Simulation summary

vdW-DF2 gives SiF2 adsorbed on the bare (110) facet of Mo (molecularly adsorbed at 0.89 per nm²) a min. d(Si–Mo), adsorbate Si to surface Mo of 2.50 Å.